First-principles data

With transition-state theory with Eckart tunneling on PBE0-D3(BJ)//ωB97X-D3(BJ), we obtain for the gas-phase abstraction Rh(EtCp)(cod) + CH3 → Rh(cyclo[C(CHCH3)CHCHCHCH])(cod) + CH4 (cod: 1,5-cyclooctadiene) (remark: not checked against measurements) a log10 k at 100 °C (high-pressure limit, k in cm³ molecule⁻¹ s⁻¹) of -16.3, a log10 k at 200 °C (high-pressure limit, k in cm³ molecule⁻¹ s⁻¹) of -15.7, a log10 k at 300 °C (high-pressure limit, k in cm³ molecule⁻¹ s⁻¹) of -15.3 and a log10 k at 400 °C (high-pressure limit, k in cm³ molecule⁻¹ s⁻¹) of -15.0.

Calculations on an O atom (bonded to 3 Ga; 3.61 Å from the defect) at interstitial H (charge -1; as a hydroxyl; nearest metals Ga at 2.4 Å, Ga at 2.5 Å, Ga at 2.5 Å, Ga at 2.7 Å and Ga at 2.9 Å) in a-GaZnO (Ga:Zn = 5:1) with r2SCAN (remark: such values missed their lab check; a learned potential made the glass; metals trap two of the electrons; includes a lasting rearrangement of the glass) yield a ¹⁷O quadrupole coupling C_Q (eQV_zz/h) of 5.15 MHz and a quadrupolar asymmetry of 0.49.

Calculations on the reaction 3 MoF5(g) + 6 SiH3CH3(g) → Mo3Si(s) + 5 SiF3CH3(g) + 9 H2(g) + CH3(g) with r2SCAN+rVV10//rev-vdW-DF2 (remark: this method missed its lab check, putting depositions too far uphill) yield an electronic reaction energy ΔE_r of -18.79 eV, a reaction free energy ΔG(T = 200 °C, p_i = 1 bar for each gas) of -21.40 eV, a reaction free energy ΔG(T = 300 °C, p_i = 1 bar for each gas) of -21.88 eV and a reaction free energy ΔG(T = 400 °C, p_i = 1 bar for each gas) of -22.38 eV.

Calculations on polar orthorhombic (Pca21) ZrO2 with Sn on 6.25% of the cation sites ((001) film at -2% biaxial strain, one quasi-random Zr30Sn2O64 cell) with r2SCAN+rVV10 (remark: not checked against measurements) yield an a lattice parameter of 5.170 Å, a cell parameter b of 4.956 Å and a c-axis lattice parameter of 5.149 Å.

With r2SCAN+rVV10, we obtain for Ba dopant on the Al sublattice at the (11-20)-plane 180° domain wall in wurtzite AlN (armchair IDB, q = -1, 1 defect per 107 Å² of wall, rigid planar wall motion) (remark: not checked against measurements) a pristine-wall migration barrier for the same area of wall of 2.042 eV.

With HSE06 + one-dimensional multiphonon theory, we obtain for the germanium–vacancy complex (Ge_Si–V_C) in 4H-silicon carbide (at the h site of Si and the k site of C, spin moment 1 μB in charge state -1 and 0 μB in charge state -2) (remark: depends on where the coupling is taken; such values missed their lab check badly, and real capture can be far faster) a direct non-radiative multiphonon capture cross-section for electrons at 300 K, defect initially in charge state -1 of 2.7e-19 cm², a direct non-radiative multiphonon capture cross-section for electrons at 150 K, defect initially in charge state -1 of 4.9e-20 cm², a direct non-radiative multiphonon capture cross-section for electrons at 450 K, defect initially in charge state -1 of 5.5e-19 cm², an electron trapping coefficient at 300 K via direct multiphonon emission, trap charge state -1 prior to capture of 5.3e-12 cm³/s and a thermal activation energy of σ_n near 300 K, electron capture at q = -1 of 0.05 eV.

Calculations on the recoil ejection of O from the surface of O-modified Ru(0001) (7.9 O nm⁻² added to the bare surface) (outermost O atom with 3 O-Ru bonds to the surface, recoil along the outward surface normal, 0.76 nm² cell, 0 K) with r2SCAN yield an average O-Ru bond length to the surface before the kick of 1.99 Å, a pre-kick Bader charge of the kicked O of -0.79 e and an average Bader charge on the bonded Ru neighbours prior to recoil of 0.40 e.

With r2SCAN on HSE06 geometries, we obtain for the vacancy–hydrogen complex (V_N–H_i) in c-boron nitride (charge +1, spin 1/2, about C3v symmetry, nucleus: N with 4 B at 1.54 to 1.56 Å, 2.21 Å from the atom with the most spin, mean of 3 alike) (remark: the sign means little, as η is near 1) a ¹⁴N nuclear quadrupole coupling constant of 0.23 MHz.

With DD-r2SCAN, we obtain for an oxygen divacancy (V_O–V_O) in HZO (HfZrO4) (space group Pc) (on the O site with 2 Hf + 1 Zr neighbours at a mean 2.11 Å and the O site with 2 Hf + 2 Zr neighbours at a mean 2.19 Å, net spin 0 μB at charge -2 and 1 μB at charge -3) (remark: one charge is never the lowest (negative U); the host also self-traps holes; such values missed their lab check) a full width at half maximum of the emission band at 0 K for hole capture at charge -3 of 0.48 eV.

Calculations on the gold–gallium complex (Au_Si–Ga_Si) in diamond cubic silicon (charge 0, spin 1, about C3v symmetry, nucleus: Si with 4 Si at 2.34 to 2.36 Å, 3.91 Å from the atom with the most spin, mean of 6 alike) with HSE06 (remark: the ground state is unsure) yield a spin-up minus spin-down electron count in the atom's Voronoi cell of 0.036 electrons, a s-orbital spin population in the atom's PAW sphere of 0.001 electrons, a spin-up minus spin-down p occupation in the atom's PAW sphere of 0.010 electrons and an atomic d spin population ρ_d (PAW sphere) of 0.004 electrons.

Calculations on polar orthorhombic (Pca21) HfO2 with Sr on 3.12% of the cation sites, compensating vacancies on 1.56% of the O sites and uncompensated vacancies on 3.12% of the O sites (stress-free, one quasi-random Hf31SrO61 cell, single domain, axis 1 the long one and 3 along the polarization as counted from fluorite) with r2SCAN (remark: not checked against measurements) yield an elastic stiffness coefficient c11 (Voigt notation) of 352 GPa, an elastic stiffness coefficient c22 (Voigt notation) of 376 GPa, an elastic stiffness coefficient c33 (Voigt notation) of 373 GPa, an elastic stiffness coefficient c23 (Voigt notation) of 124 GPa, an elastic stiffness coefficient c13 (Voigt notation) of 106 GPa and an elastic stiffness coefficient c12 (Voigt notation) of 137 GPa.

With HISS + transition-state theory with r2SCAN prefactors, we obtain for the V_O+H complex in a-SnZnO with Sn:Zn = 1:2 (site average) (remark: a learned potential made the glass; not checked against measurements) a base-10 logarithm of the transition-state-theory rate (per second) of the lowest-barrier H hop between metal neighbors, q = +1, 100 °C of -12.0, a base-10 logarithm of the transition-state-theory rate (per second) of the lowest-barrier H hop between metal neighbors, q = +1, 250 °C of -4.7 and a base-10 logarithm of the transition-state-theory rate (per second) of the lowest-barrier H hop between metal neighbors, q = +1, 400 °C of -0.7.

Calculations on Cl adsorbed on Ti(0001) (1.9 Cl/nm², most stable site) with r2SCAN+rVV10 on rescaled rev-vdW-DF2 geometries (remark: the same calculation in rev-vdW-DF2 missed its lab check on pure metals; magnetic, but relaxed without spin) yield an E_ads of Cl vs. HCl(g) − ½ H2(g), negative if exothermic of -3.15 eV.

Calculations on Ti on Si's site with added H near the interface of nitrided SiO2 on the polar faces of 4H-SiC (3.1 Å into the 4H-SiC from interface 1, the Si face, (0001), of 4H-SiC against nitrided SiO2) with r2SCAN (remark: one site in one model; its depth differs with its charge; not checked against measurements) yield a H binding energy at fixed charge state q = 0 (free-atom reference, positive = bound) of 1.93 eV, a H binding energy at fixed charge state q = -1 (free-atom reference, positive = bound) of 3.52 eV, a BE vs. free H atom (E_F at 4H-SiC VB edge, positive = bound) of 3.00 eV, an E_b vs. free H atom (E_F = E_v + E_g/2 in 4H-SiC, > 0 if bound) of 2.31 eV and a binding energy with respect to free atomic hydrogen for a Fermi level at the 4H-SiC conduction-band edge (positive means favourable) of 3.52 eV.

Calculations on an In atom (bonded to 5 O; 2.72 Å from the defect) at an O vacancy holding two H (charge +2; as one H on metal and a hydroxyl; the missing O was bonded to 2 In and 1 Ga; nearest metals Ga at 1.8 Å, In at 2.0 Å, In at 2.3 Å, In at 3.2 Å and In at 3.5 Å) in amorphous oxide with a metal composition of In:Ga:Zn = 10:1:1 with LAK on r2SCAN geometries (remark: such values missed their lab check, which had only other elements; a learned potential made the glass) yield a ¹¹⁵In nuclear quadrupole coupling constant (C_Q) of 230 MHz.

With r2SCAN+rVV10, we obtain for Mg_5 cluster adsorbed on Pt(111) (most favorable lying-down configuration) (remark: the program warned about an electronic state) a shortest Mg-Mg internuclear distance in the cluster of 3.20 Å, a d_min to surface Pt of 2.52 Å, a total Bader charge of the cluster of 6.28 e, a Hirshfeld net spin population N↑ − N↓ of the cluster of 0.0 Bohr magnetons and a metal–support adhesion energy of the whole cluster, with the free cluster held in its adsorbed shape (positive if bound) of 15.08 eV.